Calculated properties

HSE06 (partly with r²SCAN force constants) + T-matrix and Boltzmann transport run on beta-silicon carbide, P interstitial defect (P_i), defects of charge +1 at 1 × 10²⁰ cm⁻³, no scattering by free electrons or holes (remark: the same calculation in r2SCAN missed its lab check on dopants that give free carriers; the defect's scattering is probably a little low; from a small supercell, whose images affect the defect strongly) finished: average rate of phonon scattering by defects at 2 THz = 0.83 ns⁻¹, average rate of phonon scattering by defects at 3 THz = 6.0 ns⁻¹, average rate of phonon scattering by defects at 4 THz = 38 ns⁻¹, average rate of phonon scattering by defects at 6 THz = 300 ns⁻¹, average rate of phonon scattering by defects at 8 THz = 230 ns⁻¹, average rate of phonon scattering by defects at 12 THz = 140 ns⁻¹
r²SCAN + T-matrix and Boltzmann transport run on monoclinic gallium(III) oxide, C interstitial defect (C_i), defects of charge +4 at 1 × 10²⁰ cm⁻³, no scattering by free electrons or holes (remark: this method missed its lab check on dopants that give free carriers; the defect's scattering is probably a little low; the longest shear waves are probably too slow) finished: average rate of phonon scattering by defects at 1 THz = 560 ns⁻¹